rhombohedral LiThNSe (R-3m) by PBEsol → elastic Debye temperature 311.5 K
ZrTiN2 (Pmmn) by PBEsol → elastic Debye temperature 767.0 K
orthorhombic HfZrP2S2 (Imm2) by PBEsol → elastic Debye temperature 463.1 K
rhombohedral TeSO6 (R-3) by LDA → elastic Debye temperature 794.1 K
orthorhombic In2Ga4PAs5 (Pmm2) by PET-MAD-S 1.6 (machine-learned potential) → elastic Debye temperature 299.8 K
SrCO3 (R3m) by PBEsol → elastic Debye temperature 406.6 K
rhombohedral CdAl4As4S (R3m) by r²SCAN → elastic Debye temperature 361.2 K
tetragonal Li6SbAs (P4/mmm), 1 + 1 superlattice by PBEsol → elastic Debye temperature 406.6 K
ZnSc2Zr (P4/mmm) by PBEsol → elastic Debye temperature 354.3 K
Mg3Ir2Cu (Cmmm) by HSE06 → elastic Debye temperature 352.4 K
TiMoSiGe (Pmm2) by PBEsol → elastic Debye temperature 481.7 K
Li4Sr3SnGeN6 (Cm) by SevenNet-0 (machine-learned potential) → elastic Debye temperature 398.3 K
orthorhombic Ta7Cr (Cmmm) by HSE06 → elastic Debye temperature 215.3 K
tetragonal CuAg2VTe4 (P-42m) by PBEsol → elastic Debye temperature 150.6 K, hole mass (harmonic mean over directions) 0.481 m_e
orthorhombic GaAl2As3 (C2221) by GFN1-xTB (tight binding) → elastic Debye temperature 304.3 K
orthorhombic TaPt (Amm2) by PBEsol → elastic Debye temperature 276.7 K
trigonal InGaAlAs3 (P3m1) by PBEsol → elastic Debye temperature 304.4 K
MgTlAsCl6 (P312) by rVV10+SOC → elastic Debye temperature 168.8 K
monoclinic Y2MoWO8 (C2) by MACE-MPA-0 (machine-learned potential) → elastic Debye temperature 436.5 K
orthorhombic HfZr3Au4Al4 (Imm2) by MACE-MPA-0 (machine-learned potential) → elastic Debye temperature 295.9 K
orthorhombic Rb3InI4 (Cmmm) by PBEsol → elastic Debye temperature 109.5 K
orthorhombic InGaNAs (Pmn21) by PBEsol → elastic Debye temperature 334.1 K
cotunnite-type PbBr2 (Pnma), at 2 GPa by r²SCAN → elastic Debye temperature 139.5 K
orthorhombic Pd4Pt2Ge3 (Amm2) by PET-OMat-S (machine-learned potential) → elastic Debye temperature 230.9 K
rhombohedral MgCd4S2Se3 (R3m) by PBEsol → elastic Debye temperature 204.8 K
hexagonal KLuO2 (P63/mmc) by PBEsol → elastic Debye temperature 386.0 K
orthorhombic RbNaAuBi (Ama2) by PBEsol → elastic Debye temperature 102.7 K
CsScGeBr3Cl3 (P1) by PBEsol → elastic Debye temperature 118.5 K
tetragonal TaRh (P4/mmm) by HSE12 → elastic Debye temperature 327.8 K
Sr3PbTe4 (Pmmm) by PBEsol → elastic Debye temperature 194.5 K
tetragonal ZrHfZn (I4mm) by N12 → elastic Debye temperature 270.5 K
monoclinic Cd3Hg3Se2S4 (Cm) by PET-OMAD-S (machine-learned potential) → elastic Debye temperature 170.3 K